Calculated properties

1. AsSSe2Tl3 in Cm, monoclinic: DFT-PBEsol computed band gap 0.33 eV
2. InN2Sc in C2, monoclinic: DFT-PBE computed band gap 1.69 eV
3. zinc blende CSn, substitutional nitrogen impurity at the carbon site (NC), x_N = 25%: DFT (r2SCAN) lattice constant a 5.071 Å, mean distance from the doped site to its 4 nearest neighbours 2.205 Å, change in volume per atom 1.147 %
4. NbRu2Ti in Fm-3m, cubic, neutral vacancy on the niobium sublattice (VNb), 32-atom simulation cell, with respect to the elemental phases: DFT-PBEsol defect formation energy 1.21 eV
5. wurtzite ZnO in P63mc, (10-10) surface, 11.4 Å film: DFT (r2SCAN) computed smallest direct gap 1.260 eV; vs experiment: bulk ZnO (P63mc): band gap 3.3 eV (298 K)
6. Al2Ga3InP6 in R3, rhombohedral, neutral vacancy on the aluminum sublattice (VAl) (site 1 of 2), 24 atoms per supercell: DFT-PBEsol (remark: doubtful) computed widest gap near the Fermi level 0.862 eV
7. Al2AsGaP2 in P3m1, trigonal, substitutional lead impurity at the aluminum site (PbAl) (next to 3 As and 1 P), site fraction 1/8: DFT-PBEsol (remark: doubtful) net spin moment of the cell 0.268 μB, largest spin moment on one atom 0.028 μB
8. GaIn4P5 in R3m, rhombohedral: SevenNet-0+D3(BJ) (machine-learned potential) (remark: without LO-TO splitting) top optical phonon 352 cm-1